Simulation summary

According to DFT-r2SCAN, NaAuSb (P63mc, No. 186) has a magnetic moment of 0.00 Bohr magnetons per atom.
At the r2SCAN+U+rVV10 level, NaMn4O8 (C2/m, No. 12) (remark: the magnetic order is undecided) shows a magnetic moment of 0.38 Bohr magnetons per atom.
At the DFT-HSE06 level, cubic RbTaO3 shows a magnetic moment of 0.00 Bohr magnetons per atom.
According to DFT-r2SCAN, V2TeCl2 (P63/mmc, No. 194) has a magnetic moment of 0.00 Bohr magnetons per atom.
At the DFT-PBE level, L10 NiPd shows a magnetic moment of 0.54 Bohr magnetons per atom.
At the r2SCAN+rVV10 level, CrTeI (I41md) shows a magnetic moment of 1.00 Bohr magnetons per atom.
At the r2SCAN+rVV10 level, AgBeBO3 (P1) shows a magnetic moment of 0.00 Bohr magnetons per atom.
According to DFT-r2SCAN, ScTiO3 (R32) (remark: the magnetic order is undecided) has a magnetic moment of 0.20 Bohr magnetons per atom.
At the DFT-r2SCAN level, LiSiON (Pna21, No. 33) shows a magnetic moment of 0.00 Bohr magnetons per atom.
At the DFT-PBE level, La2Co13Si4 (C2/m, No. 12) shows a magnetic moment of 0.65 Bohr magnetons per atom.
At the r2SCAN+rVV10 level, InBr (Cmcm) shows a magnetic moment of 0.00 Bohr magnetons per atom.
At the DFT-r2SCAN level, TlV2O5 (Pmmn) shows a magnetic moment of 0.00 Bohr magnetons per atom.
At the DFT-r2SCAN level, Ba2Bi2MnO6 (Imm2) shows a magnetic moment of 0.00 Bohr magnetons per atom.
According to r2SCAN+rVV10, Rb3Lu3Te2S4 (P-3m1) has a magnetic moment of 0.00 Bohr magnetons per atom.
According to r2SCAN+rVV10, K2BaHgSb2 (Pmc21, No. 26) has a magnetic moment of 0.00 Bohr magnetons per atom.
At the DFT-r2SCAN level, CdB2O4 (Pc, No. 7) shows a magnetic moment of 0.00 Bohr magnetons per atom.
At the r2SCAN+rVV10 level, MnAlSb2O6 (P-1, No. 2) shows a magnetic moment of 0.00 Bohr magnetons per atom.
At the DFT-r2SCAN level, Mg2NiMn3O8 (C2/m) shows a magnetic moment of 0.64 Bohr magnetons per atom.
At the DFT-r2SCAN level, B2S2O9 (C2, No. 5) shows a magnetic moment of 0.00 Bohr magnetons per atom.
According to DFT-PBE, Cs2Au3Se2Cl (R-3m, No. 166) has a magnetic moment of 0.00 Bohr magnetons per atom.
According to DFT-r2SCAN, YbSn (P4/mmm, No. 123) has a magnetic moment of 0.00 Bohr magnetons per atom.
At the r2SCAN+U level, CrWF6 (I4/m, No. 87) shows a magnetic moment of 0.00 Bohr magnetons per atom.
At the r2SCAN+rVV10 level, Tl2Zn3Se4 (C222, No. 21) shows a magnetic moment of 0.00 Bohr magnetons per atom.
At the r2SCAN+rVV10 level, KSrBi (Pnma, No. 62) shows a magnetic moment of 0.00 Bohr magnetons per atom.
At the DFT-PBE level, EuNi5InAs2 (P4/mmm) shows a magnetic moment of 0.00 Bohr magnetons per atom.
According to rev-vdW-DF2, monoclinic GeAs has a magnetic moment of 0.00 Bohr magnetons per atom.
At the DFT-r2SCAN level, MgIrGe (Pnma, No. 62) shows a magnetic moment of 0.00 Bohr magnetons per atom.
According to DFT-r2SCAN, LaAuSn (Pnma, No. 62) has a magnetic moment of 0.00 Bohr magnetons per atom.
At the r2SCAN+rVV10 level, Re3O5Cl8 (C2, No. 5) (remark: the magnetic order is undecided) shows a magnetic moment of 0.08 Bohr magnetons per atom.
At the DFT-PBE level, ScPtP (P63mc, No. 186) shows a magnetic moment of 0.00 Bohr magnetons per atom.
At the r2SCAN+rVV10 level, MnNi2BeP (P4/nmm, No. 129) shows a magnetic moment of 0.00 Bohr magnetons per atom.
According to DFT-r2SCAN, CaLu4Si3 (P-6c2, No. 188) has a magnetic moment of 0.00 Bohr magnetons per atom.